DFT results

AlN6Sc5 (space group P31m) by DFT-PBE (remark: doubtful: it includes the strain energy of another functional's geometry) → enthalpy of formation -1.69 eV/atom
AuFeSe2 (space group R3m), (11-20)-oriented surface, slab thickness = 6.2 Å by DFT-PBE (remark: doubtful: the cells may differ in a second way, such as a distortion that only some of them made, so their differences needn't come from the stated change) → magnetic moment 0.73 μB/atom
ordered Sc0.5In0.5N (space group P4/mmm), (110)-oriented surface, slab thickness = 9.1 Å by HSEsol → ionization potential 4.36 eV
I4MgPb (space group P-3m1), neutral V_I (next to 3 Pb), supercell size: 24 atoms, reference: pure elements by DFT (LDA) (remark: doubtful: it includes the strain energy of another functional's geometry) → energy of formation 2.87 eV